compound & symmetry & case & theory & d(Er–O) for the 2 closest O atoms [Å] & k$_{stretch}$(Er–O) for the 2 nearest O atoms [eV/Å²] & d(Er–O) for the 3rd–4th nearest O atoms [Å] & Er–O stretching force constant for the 3rd to 4th nearest O atoms [eV/Å²] & d(Er–O) for the 5th–6th nearest O atoms [Å] & radial spring constant between erbium and the 5th to 6th closest oxygen atoms [eV/Å²] \\
\hline
bixbyite indium oxide & #206 & Er atom occupying an In lattice site, In(C2) site, q = +2 & r²SCAN & 2.18 & 7.3 & 2.19 & 5.8 & 2.20 & 7.3 \\